DFT results

monoclinic HfO2 in P21/c, Sn on Hf's site by DD-RSH-CAM (remark: a further charge may be stable) => highest stable charge 0.00 e, lowest stable charge -2 e